{"compound": "MnFe2Co3 (110)", "space_group": "P4/mmm", "system": "8.0 Å slab", "method": "HSE06 hybrid DFT", "remark": "doubtful: it includes the strain energy of another functional's geometry", "surface energy per unit area [J/m²]": 2.31}
{"compound": "MgPtPd4", "space_group": "Cmmm", "system": "(100) surface, 7.8 Å film", "method": "mBEEF", "remark": "doubtful: it includes the strain energy of another functional's geometry", "surface energy per unit area [J/m²]": 1.57}
{"compound": "Ru7Co (11-20)", "space_group": "P-6m2", "system": "6.7 Å slab", "method": "r2SCAN meta-GGA", "remark": "doubtful", "surface energy per unit area [J/m²]": 3.31}
{"compound": "TiMo3", "space_group": "Fm-3m", "system": "(110) surface, 4.4 Å film", "method": "r2SCAN meta-GGA", "surface energy per unit area [J/m²]": 2.72}
{"compound": "AuGeP2 (110)", "space_group": "I-42d", "system": "9.8 Å slab", "method": "r²SCAN+SOC", "remark": "doubtful: it includes the strain energy of another functional's geometry", "surface energy per unit area [J/m²]": 0.62}
{"compound": "CoCu2Al4 (001)", "space_group": "C2/m", "system": "8.0 Å slab", "method": "r²SCAN+rVV10", "surface energy per unit area [J/m²]": 1.27}
{"compound": "TiNbMo2N4", "space_group": "P-6m2", "system": "(11-20) surface, 5.7 Å film", "method": "MACE-MPA-0 (machine-learned potential)", "surface energy per unit area [J/m²]": 1.89}
{"compound": "GaAl2B2As5 (11-20)", "space_group": "R3m", "system": "5.6 Å slab", "method": "DFT (PBEsol)", "surface energy per unit area [J/m²]": 0.66}
{"compound": "Ti2C", "space_group": "P-3m1", "system": "(10-10) surface, 10.5 Å film", "method": "HSE06 hybrid DFT", "remark": "doubtful: it includes the strain energy of another functional's geometry", "surface energy per unit area [J/m²]": 2.77}
{"compound": "Ta2Pd (100)", "space_group": "P4/nmm", "system": "8.2 Å slab", "method": "r²SCAN+D3(BJ)-ATM", "surface energy per unit area [J/m²]": 3.01}
{"compound": "Ag2CuInS4 (100)", "space_group": "I-4", "system": "8.4 Å slab", "method": "HSE06 hybrid DFT", "remark": "doubtful: it includes the strain energy of another functional's geometry", "surface energy per unit area [J/m²]": 0.11}
{"compound": "Zr4TiZn", "space_group": "Cmmm", "system": "(100) surface, 10.8 Å film", "method": "HISS", "remark": "doubtful: it includes the strain energy of another functional's geometry", "surface energy per unit area [J/m²]": 1.63}
{"compound": "Ge3Te4 (001)", "space_group": "C2/m", "system": "12.4 Å slab", "method": "DFT (PBEsol)", "surface energy per unit area [J/m²]": 0.16}
{"compound": "Pd3Ag2Sn (010)", "space_group": "Cmmm", "system": "6.1 Å slab", "method": "DFT (PBEsol)", "surface energy per unit area [J/m²]": 1.40}
{"compound": "Ta8Ag (100)", "space_group": "I4/mmm", "system": "9.6 Å slab", "method": "MS-PBEl", "remark": "doubtful: it includes the strain energy of another functional's geometry", "surface energy per unit area [J/m²]": 3.16}
{"compound": "CoPt4Ni4", "space_group": "I4/mmm", "system": "(100) surface, 4.0 Å film", "method": "HSE06 hybrid DFT", "remark": "doubtful: it includes the strain energy of another functional's geometry", "surface energy per unit area [J/m²]": 1.83}
{"compound": "Pb3CdSeTe3 (010)", "space_group": "Amm2", "system": "17.6 Å slab", "method": "HISS", "remark": "doubtful: it includes the strain energy of another functional's geometry", "surface energy per unit area [J/m²]": 0.33}
{"compound": "Nb2PdAl3 (10-10)", "space_group": "P63/mmc", "system": "4.5 Å slab", "method": "vdW-DF-C09", "remark": "doubtful: it includes the strain energy of another functional's geometry", "surface energy per unit area [J/m²]": 2.43}
{"compound": "In2AlSb3 (100)", "space_group": "Pmmn", "system": "5.0 Å slab", "method": "PET-MAD-S 1.6 (machine-learned potential)", "surface energy per unit area [J/m²]": 0.30}
{"compound": "Ag2TeI4 (100)", "space_group": "I4/m", "system": "12.0 Å slab", "method": "DFT-LDA", "remark": "doubtful: it includes the strain energy of another functional's geometry", "surface energy per unit area [J/m²]": 0.33}
{"compound": "LiAuS2", "space_group": "C2/m", "system": "(100) surface, 13.4 Å film", "method": "PET-OMat-S (machine-learned potential)", "surface energy per unit area [J/m²]": 0.14}
{"compound": "Y6C2N (010)", "space_group": "C2/m", "system": "7.1 Å slab", "method": "BEEF-vdW", "remark": "doubtful: it includes the strain energy of another functional's geometry", "surface energy per unit area [J/m²]": 1.31}
{"compound": "PbSnSSe (010)", "space_group": "P21/m", "system": "4.2 Å slab", "method": "TM", "remark": "doubtful: it includes the strain energy of another functional's geometry", "surface energy per unit area [J/m²]": 0.25}
{"compound": "HfTaB4 (11-20)", "space_group": "P6/mmm", "system": "6.2 Å slab", "method": "DFT (PBEsol)", "surface energy per unit area [J/m²]": 3.29}